Simulation summary

With HSE06, we obtain for LiSr2AuO4 [P4/mmm, No. 123] (+2% biaxial strain in the (001) plane, other dimensions held) a nearest-neighbor distance averaged over all atoms of 2.194 Å, a min. Li–1NN distance of 2.097 Å and a longest Li bond length in the first coordination shell of 2.097 Å.

Calculations on Hg2Cd6S7Se [P3m1, No. 156] (+2% biaxial strain in the (11-20) plane, other dimensions held) with HSE06 yield a nearest-neighbor distance averaged over all atoms of 2.595 Å, a min. Cd–1NN distance of 2.587 Å and a longest Cd bond length in the first coordination shell of 2.652 Å.

Calculations on Nb12O29 [C2/m, No. 12] (+1.6% biaxial strain in the (100) plane, other dimensions held) with r2SCAN yield a nearest-neighbor distance averaged over all atoms of 1.877 Å, a min. O–1NN distance of 1.756 Å and a longest O bond length in the first coordination shell of 2.438 Å.

Calculations on NaCdI3 [R-3, No. 148] (+2% biaxial strain in the (0001) plane, other dimensions held) with HSE06 yield a nearest-neighbor distance averaged over all atoms of 3.056 Å, a min. Cd–1NN distance of 3.015 Å and a longest Cd bond length in the first coordination shell of 3.061 Å.

With r2SCAN, we obtain for La2Cr2C3 [C2/m, No. 12] (on the lattice of La2Mo2C3) a nearest-neighbor distance averaged over all atoms of 2.181 Å and an average nearest-neighbor distance at the 4-coordinate Cr site of 2.027 Å.

Calculations on ZrTiNi2Si2 [R3m] (on the lattice of ZrTiPt2Si2) with HSE06 yield a nearest-neighbor distance averaged over all atoms of 2.505 Å and an average nearest-neighbor distance at the 8-coordinate Ni site of 2.585 Å.

Calculations on WPd3Cu2 [P4/mmm, No. 123] (+2% biaxial strain in the (001) plane, other dimensions held) with r2SCAN yield a nearest-neighbor distance averaged over all atoms of 2.669 Å, a min. Pd–1NN distance of 2.624 Å and a longest Pd bond length in the first coordination shell of 2.830 Å.

With r2SCAN, we obtain for YGeTaO6 [P4_2nm, No. 102] (on the lattice of ScGeTaO6) a nearest-neighbor distance averaged over all atoms of 1.908 Å and an average nearest-neighbor distance at the 6-coordinate Y site of 2.183 Å.